DFT results

Within PBEsol, MoAl5 [P6322] is found to have an average DOS within approximately ±0.4 eV of the Fermi level of 0.193 states/eV per atom and a structural energy difference relative to the P321 form of -5.22 meV per atom.
Within BEEF-vdW, VNb2Mn3 [I4/mmm] is found to have an average DOS within approximately ±0.4 eV of the Fermi level of 0.555 states/eV per atom.